[MACE-MPA-0 (machine-learned potential)] Al1 Cu1 Ni2 (Pmmm) (remark: without LO-TO splitting): highest-frequency Γ mode without LO–TO splitting = 294 cm-1
[PET-OMAD-S (machine-learned potential)] Mo1 Ta1 Ti2 W2 (Amm2) (remark: without LO-TO splitting): highest-frequency Γ mode without LO–TO splitting = 265 cm-1
[GGA-PBEsol] Hf1 Li1 N1 O1 (Pmmn) (remark: without LO-TO splitting): highest-frequency Γ mode without LO–TO splitting = 626 cm-1
[r²SCAN] La1 Ni2 Ti1 Zn1 (I-4m2) (remark: without LO-TO splitting): highest-frequency Γ mode without LO–TO splitting = 220 cm-1